Calculated properties

HSE06 run on CaBiInBr6 [P-31c] finished: computed electronic band gap = 3.04 eV
r2SCAN run on ScPd4Cu [C2/m] finished: imaginary dielectric function ε_2 (interband only) at 3 eV = 14, imaginary dielectric function ε_2 (interband only) at 5 eV = 6.9
r2SCAN run on La2HfRh3As4 [P-4m2] finished: N(E_F) = 0.28 per eV per atom
r2SCAN run on NaClF5 [Cmcm] finished: ε_1 at 633 nm = 1.2, imaginary permittivity ε″ at 633 nm = 0.12
r2SCAN run on Ca2HfPt4Si3 [P-4m2] finished: N(E_F) = 0.60 per eV per atom
r2SCAN run on La4AuGa3 [Pmm2] finished: shortest Ga–Ga distance = 2.67 angstrom, minimum Au–Ga interatomic distance = 2.77 angstrom, minimum La–Au interatomic distance = 3.22 angstrom, minimum La–Ga interatomic distance = 3.22 angstrom
r2SCAN run on NdPdSn [P-62m] finished: Nd 5d PDOS per atom integrated over occupied states = 2.2, centroid of the occupied Nd 5d PDOS (E_F = 0) = -2.43 eV, Pd 4d PDOS per atom integrated over occupied states = 9.3, centroid of the occupied Pd 4d PDOS (E_F = 0) = -3.50 eV, Sn 5s PDOS per atom integrated over occupied states = 1.4, centroid of the occupied Sn 5s PDOS (E_F = 0) = -7.70 eV
r2SCAN run on EuAuSn [Imm2] finished: Drude plasma frequency = 1.52 eV, rms band velocity at the Fermi level = 2.12 ×10⁵ m/s, resistivity–mean free path product (ρλ) = 51.6 ×10⁻¹⁶ Ω m², minimum plasma frequency = 0.90 eV, maximum Drude plasma frequency = 1.76 eV, best-axis ρλ = 37.7 ×10⁻¹⁶ Ω m²
r2SCAN+U run on NiGa2VO6 [C2/c] finished: minimum Ga–O interatomic distance = 1.83 angstrom, minimum V–O interatomic distance = 1.84 angstrom, minimum Ni–O interatomic distance = 2.06 angstrom
r2SCAN run on Sr2In7Si [P-4m2] finished: mean net atomic charge of Sr from Bader analysis = 1.43 e, mean net atomic charge of In from Bader analysis = -0.31 e, mean net atomic charge of Si from Bader analysis = -0.71 e
r2SCAN run on V2Ni3Pd4 [C2/m] finished: N(E_F) = 0.84 per eV per atom
r2SCAN run on La2Cu4Ga3Ge [P-4m2] finished: worst-axis ρ_0λ = 26.3 ×10⁻¹⁶ Ω m²